First-principles data

| crystal | space group | system | functional | remark | result |
|---|---|---|---|---|---|
| K2IrO4 | C2/m | - | HSE06 hybrid DFT | doubtful: it includes the strain energy of another functional's geometry | enthalpy of formation -1.1 eV per atom |
| titanium trialuminide | C2/m | Sc incorporated on the Ti sublattice (Sc(Ti)), 1/9 substitution | r2SCAN+SOC | - | ΔE_sub 0.4 eV |
| MnAl | P4/mmm | Bi substituting for Mn, 25% Bi | EV93 | - | near-Fermi-level density of states (DOS, window half-width ≈ 0.4 eV) 0.624 states/eV per atom; near-EF spin polarization -34.14 %; net μ_spin per cell 8.154 μB; maximum spin magnetic moment on a single atom 2.901 μB |
| Cu2CdSiS4 | Pmn21 | Cr substituting for Cd, 1 in 4 | r2SCAN meta-GGA | - | ΔE_sub 0.4 eV |
| Sr2PtAuN | P4/mmm | neutral Au-on-Sr antisite (Au(Sr)), 30-atom supercell, elemental reference states | GGA-PBEsol | - | formation enthalpy 3.1 eV |
| InGaSTe | P-6m2 | - | HSE06+D3(BJ) | - | calculated HOMO-LUMO energy gap ΔEHL 0.135 eV |
| IrRh2CoAl4 | R-3m | (11-20) surface, 8.3 Å film | HSE06 hybrid DFT | - | workfunction 4.9 eV |
| MgAg2SnTe4 | I-4 | Si substituting for Sn, 1 in 5 | GGA-PBEsol | - | ΔE_sub 0.3 eV |